First-principles data

[rev-vdW-DF2] MoO₂Cl₂* → MoOCl₂* + O* on Mo(110) precovered with 10.7 H/nm², 1.12 nm² cell (remark: this method missed its lab check on clean surfaces' barriers; the layer rearranges into a higher form than its reference, and a lower one may exist; it may split as it lands): activation barrier relative to the adsorbed reactant = 0.26 eV
[r2SCAN+rVV10//rev-vdW-DF2] HCO* → CO* + H* on Ru(10-11) (remark: the same calculation in rev-vdW-DF2 missed its lab check): activation barrier relative to the adsorbed reactant = 0.48 eV